DFT results

Mn2 Ni1 O8, iron substitutional on manganese in a sheet, 1-in-6 replacement / GAM / net spin moment of the cell: 6.999 μB / largest spin moment on one atom: 1.298 μB
F2 Mg1 Mn2 O8 P2 (space group No. 2), neutral oxygen vacancy (site 4 of 4), cell size N_atoms = 30 / r2SCAN meta-GGA / net spin moment of the cell: 0.000 μB / largest spin moment on one atom: 3.635 μB